Computed values

formula & system & functional & remark & result \\
\hline
reaction 3 MoO2Br2(g) + 4 SiH4(g) → Mo(s) + 2 MoOBr3(g) + 4 SiO(g) + 8 H2(g) & - & ωB97M-V with measured sublimation enthalpies & this method missed its lab check & enthalpy change of the reaction at 298 K 3.16 eV \\
amorphous indium zinc oxide with an atomic In:Zn ratio of 1:1 & Zn atom (bonded to 4 O; 2.59 Å from the defect) at an O vacancy holding two H (charge +2; as one H on metal and a hydroxyl; the missing O was bonded to 3 In and 1 Zn; nearest metals Zn at 1.8 Å, In at 2.2 Å, In at 2.3 Å, In at 2.8 Å and In at 3.0 Å) & r2SCAN meta-GGA & such values missed their lab check; a learned potential made the glass & ⁶⁷Zn C_Q 17.0 MHz; asymmetry η_Q of the quadrupole coupling tensor 0.88 \\